formula & symmetry & case & method & result & observed \\
\hline
orthorhombic ordered Zr0.25Ti0.75O2 & C222 & biaxially strained by +3% in the (010) plane & rigid-ion Morse (force field) & volume 12.4 Å³/atom & - \\
hexagonal Co3Cu3Ni2 & P-6m2 & in the Ni2Cu3Al3 lattice & GGA-PBE & density of states within about 0.2 eV of the Fermi level 1.615 states/eV per atom; spin polarisation near the Fermi level -78.07 %; largest spin moment on one atom 1.824 μB & - \\
hexagonal Zn3LaSi2 & P6/mmm & - & GGA-PBE & elastic constant C44 28.28 GPa & - \\
B1 PbTe & - & -2% [001] uniaxial strain & optB88-vdW & computed band gap 0.84 eV & unstrained PbTe (NaCl type, Fm-3m): band gap = 0.29 eV (at L) \\
tetragonal In2Ba3O6 & I4/mmm & - & GGA-PBEsol & bulk modulus 99 GPa & - \\
NaLiTaNbO6 & R3 & -2.4% biaxial strain in the (0001) plane & PET-OMAD-S+D3(BJ) (machine-learned potential) & volume 10.7 Å³/atom & - \\
trigonal VMoS3Te & P3m1 & biaxially strained by +1.2% in the (0001) plane & PBE+D3(BJ) & strain normal to the (0001) plane -0.440 % & - \\
hexagonal Mg2Y & P6/mmm & - & BLYP & density of states at the Fermi level 0.847 states/eV per atom; mean Fermi velocity 4.085 10⁵ m/s & - \\
monoclinic ordered AlAs0.25Sb0.5P0.25 & Pm & - & r2SCAN meta-GGA & computed smallest direct gap 0.840 eV & - \\
tetragonal ordered Sc0.5In0.5N & P4/mmm & +0.5% [110] uniaxial strain & r2SCAN0 & computed band gap 2.54 eV & - \\
orthorhombic ordered In0.5Al0.5As0.5P0.5 & Pmm2 & in the InGaAsP lattice & GGA-PBEsol & mean distance to the nearest neighbour 2.449 Å; mean distance from the Al site to its 4 nearest neighbours 2.428 Å & - \\
monoclinic ordered Sc2Se1.5Te1.5 & C2 & under +2.4% shear between [010] and [001] & PET-OMAD-S (machine-learned potential) & energy relative to the unstrained cell 0.990 meV/atom; shear stress 0.566 GPa & - \\